amorphous InGaZnO4 (a-InGaZnO4), O atom (bonded to 1 In, 1 Ga and 2 Zn; 3.98 Å from the defect) at interstitial H (charge -1; as H on metal; nearest metals Zn at 1.7 Å, Zn at 1.7 Å, Ga at 2.2 Å, In at 2.8 Å and In at 3.0 Å); DFT-r2SCAN (remark: not checked against measurements; a learned potential made the glass; usually not the lowest form at this charge; without the cell's charged background, about 0.2 eV higher per unit of positive charge; with the core hole its sign may differ); O 1s binding energy shift without final-state effects, relative to the O average in the defect-free film: 0.12 eV; initial-state ΔBE(O 1s) vs. the same atom without the defect: -0.03 eV
amorphous oxide with a metal composition of In:Ga:Zn = 5:1:3, O atom (bonded to 2 In, 1 Ga and 1 Zn; 2.50 Å from the defect) at interstitial H (charge -1; as H on metal; nearest metals Zn at 1.7 Å, Ga at 1.7 Å, Zn at 2.8 Å, Zn at 2.9 Å and Ga at 3.1 Å); DFT-r2SCAN (remark: not checked against measurements; a learned potential made the glass; usually not the lowest form at this charge; includes a lasting rearrangement of the glass; without the cell's charged background, about 0.2 eV higher per unit of positive charge; with the core hole its sign may differ); O 1s binding energy shift without final-state effects, relative to the O average in the defect-free film: -0.11 eV; initial-state ΔBE(O 1s) vs. the same atom without the defect: -0.13 eV
a-HfO2 on a-In3GaZn2O8, model's only O atom bonded to two Ga and two In in the amorphous In3GaZn2O8 in a stack; PBEsol on HSE06 geometries (remark: atoms' shifts narrowly missed their lab check; one small model of the interface); initial-state O 1s BE shift vs. the mean BE inside a-In3GaZn2O8: -0.16 eV
In-Ga-O in the amorphous phase (In:Ga at. ratio 1:1), O atom (neighbours In at 2.12 Å (which has 5 O), In at 2.17 Å (6 O), In at 2.20 Å (6 O), In at 2.30 Å (6 O)), quenched sample no. 3, free of defects; DFT-r2SCAN (remark: not checked against measurements; a learned potential made the glass); O 1s binding energy shift without final-state effects, relative to the O average in the defect-free film: 0.12 eV
amorphous oxide with a metal composition of In:Ga:Zn = 1:3:6, O atom (bonded to 4 Zn; 3.85 Å from the defect) at interstitial H (charge +1; as a hydroxyl; nearest metals Ga at 2.3 Å, Zn at 2.5 Å, In at 2.6 Å, In at 2.9 Å and Ga at 2.9 Å); DFT-r2SCAN (remark: not checked against measurements; a learned potential made the glass; without the cell's charged background, about 0.2 eV higher per unit of positive charge; with the core hole its sign may differ); O 1s binding energy shift without final-state effects, relative to the O average in the defect-free film: -0.22 eV; initial-state ΔBE(O 1s) vs. the same atom without the defect: -0.07 eV
amorphous oxide with a metal composition of In:Ga:Zn = 1:3:2, O atom (bonded to 1 Ga and 2 Zn; 2.90 Å from the defect) at interstitial H (charge -1; as H on metal; nearest metals Ga at 1.6 Å, Zn at 1.8 Å, Ga at 3.0 Å, Ga at 3.3 Å and Zn at 3.4 Å); DFT-r2SCAN (remark: not checked against measurements; a learned potential made the glass; usually not the lowest form at this charge; without the cell's charged background, about 0.2 eV higher per unit of positive charge; with the core hole its sign may differ); O 1s binding energy shift without final-state effects, relative to the O average in the defect-free film: -0.79 eV; initial-state ΔBE(O 1s) vs. the same atom without the defect: -0.07 eV
amorphous In-Ga-Zn oxide (In:Ga:Zn = 2:1:1), O atom (bonded to 3 In and 1 Ga; 3.88 Å from the defect) at interstitial H (charge +1; as a hydroxyl; nearest metals Ga at 2.5 Å, In at 2.6 Å, In at 2.6 Å, Zn at 2.8 Å and In at 2.9 Å); DFT-r2SCAN (remark: not checked against measurements; a learned potential made the glass; without the cell's charged background, about 0.2 eV higher per unit of positive charge; with the core hole its sign may differ); O 1s binding energy shift without final-state effects, relative to the O average in the defect-free film: 0.67 eV; initial-state ΔBE(O 1s) vs. the same atom without the defect: 0.15 eV
amorphous oxide with a metal composition of In:Ga:Zn = 3:1:2, O atom (bonded to 3 Ga; 2.92 Å from the defect) at an O vacancy (charge 0; the missing O was bonded to 2 In, 1 Ga and 1 Zn; nearest metals Ga at 1.5 Å, In at 1.9 Å, Zn at 2.0 Å, In at 2.6 Å and Ga at 3.0 Å); DFT-r2SCAN (remark: not checked against measurements; a learned potential made the glass; with the core hole its sign may differ); O 1s binding energy shift without final-state effects, relative to the O average in the defect-free film: 0.22 eV; initial-state ΔBE(O 1s) vs. the same atom without the defect: -0.12 eV
In-Zn-O in the amorphous phase (In:Zn at. ratio 1:5), O atom (bonded to 4 Zn; 3.58 Å from the defect) at an O vacancy (charge 0; the missing O was bonded to 1 In and 3 Zn; nearest metals Zn at 1.6 Å, Zn at 1.7 Å, In at 2.2 Å, Zn at 2.6 Å and Zn at 3.1 Å); DFT-r2SCAN (remark: not checked against measurements; a learned potential made the glass; with the core hole its sign may differ); O 1s binding energy shift without final-state effects, relative to the O average in the defect-free film: 0.16 eV; initial-state ΔBE(O 1s) vs. the same atom without the defect: 0.15 eV
In-Zn-O in the amorphous phase (In:Zn at. ratio 5:1), O atom (bonded to 3 In; 2.77 Å from the defect) at an O vacancy (charge +2; the missing O was bonded to 3 In; nearest metals In at 2.0 Å, In at 2.3 Å, In at 2.7 Å, In at 3.2 Å and In at 3.3 Å); DFT-r2SCAN (remark: not checked against measurements; a learned potential made the glass; without the cell's charged background, about 0.2 eV higher per unit of positive charge; with the core hole its sign may differ); O 1s binding energy shift without final-state effects, relative to the O average in the defect-free film: -0.08 eV; initial-state ΔBE(O 1s) vs. the same atom without the defect: 0.27 eV